Simulation summary

* cubic boron monoarsenide [F-43m, #216]: DFT (r2SCAN) low-frequency dielectric constant 9.4
* tetragonal Ba<sub>2</sub>ZrSe<sub>4</sub> (barium zirconium selenide) [I4/mmm, #139]: r2SCAN+rVV10 low-frequency dielectric constant 49.2
* RbScOF2 [P4/mmm]: DFT (r2SCAN) low-frequency dielectric constant 15.9
* cubic BeAl<sub>2</sub>Se<sub>4</sub> (beryllium aluminum selenide) [Fd-3m, #227]: r2SCAN+rVV10 low-frequency dielectric constant 11.4
* TlPdPS4 [I4/mcm]: r2SCAN+rVV10 low-frequency dielectric constant 9.4
* cubic lithium tetrahydridoberyllate (Li<sub>2</sub>BeH<sub>4</sub>) [Fd-3m, #227]: DFT (r2SCAN) low-frequency dielectric constant 8.6
* tetragonal barium beryllium fluoride (BaBeF<sub>4</sub>) [I4<sub>1</sub>/amd, #141]: r2SCAN+rVV10 low-frequency dielectric constant 5.5
* monoclinic PdP<sub>4</sub>S<sub>5</sub> [P2<sub>1</sub>/m, #11]: r2SCAN+rVV10 low-frequency dielectric constant 7.1
* AgCuSe [Cmcm]: hybrid DFT (HSE06) low-frequency dielectric constant 11.1
* monoclinic CaBO<sub>2</sub>(OH) [P2<sub>1</sub>, #4]: DFT (r2SCAN) low-frequency dielectric constant 6.7
* monoclinic OsSbS [P2<sub>1</sub>/c, #14]: DFT (r2SCAN) low-frequency dielectric constant 23.8
* Zn2(TeO3)Cl2 [P21/c]: r2SCAN+D4 low-frequency dielectric constant 7.9
* monoclinic KVMoO<sub>6</sub> (potassium vanadium molybdenum oxide) [Cm, #8]: r2SCAN+rVV10 low-frequency dielectric constant 12.0
* rhombohedral TlLuTe<sub>2</sub> (thallium lutetium telluride) [R-3m, #166]: r2SCAN+rVV10 low-frequency dielectric constant 20.5
* trigonal silver cobalticyanide (Ag<sub>3</sub>Co(CN)<sub>6</sub>) [P-31m, #162]: DFT (r2SCAN) low-frequency dielectric constant 4.2
* BiTaO4 [P2/c]: hybrid DFT (HSE06) low-frequency dielectric constant 57.7 [measured: BiTaO4 (phase not stated): static permittivity = 43.5 (ceramic, at microwave frequency)]
* BaReH9 [P63/mmc]: DFT (r2SCAN) low-frequency dielectric constant 10.5
* tetragonal MgGa<sub>2</sub>Te<sub>4</sub> (magnesium gallium telluride) [I-42m, #121]: r2SCAN+rVV10 low-frequency dielectric constant 10.6
* orthorhombic NaLiZnBr<sub>4</sub> (sodium lithium zinc bromide) [Pna2<sub>1</sub>, #33]: r2SCAN+rVV10 low-frequency dielectric constant 4.7
* cubic caesium hexafluorogermanate (Cs<sub>2</sub>GeF<sub>6</sub>) [Fm-3m, #225]: DFT (r2SCAN) low-frequency dielectric constant 5.0
* beta-silver bismuth diselenide: DFT (r2SCAN) low-frequency dielectric constant 83.4
* monoclinic K<sub>2</sub>MoO<sub>3</sub>Se [C2/m, #12]: r2SCAN+rVV10 low-frequency dielectric constant 6.7
* tetragonal barium trisulfide (BaS<sub>3</sub>) [P-42<sub>1</sub>m, #113]: r2SCAN+rVV10 low-frequency dielectric constant 11.1
* tetragonal Mg<sub>2</sub>TaCu<sub>3</sub>P<sub>4</sub> (magnesium tantalum copper phosphide) [P-42m, #111]: DFT (LDA) low-frequency dielectric constant 14.2